Simulation summary

MgZnO2 (space group P3m1) by DFT (PBE) -> ρ_calc 4.117 g/cm³, mean distance to the closest neighbouring atom 1.996 angstrom, a 3.298 angstrom, c 15.63 angstrom, average nearest-neighbor distance at the 4-coordinate Mg site 1.992 angstrom
hexagonal hafnium diboride, at 4 GPa by MS2 -> average DOS within approximately ±0.2 eV of the Fermi level 0.096 states/eV per atom
W2S3Se (space group P-6m2), P-6m2 order with 15% unlike pairs by PET-OMat-S+D3(BJ) (machine-learned potential) -> energy difference ΔE with respect to the P3m1 ordered configuration 3.180 meV atom⁻¹
In3GaAlN5 (space group Cm) by DFT (PBEsol) -> direction-averaged hole mass m_h (harmonic mean) 0.657 m_0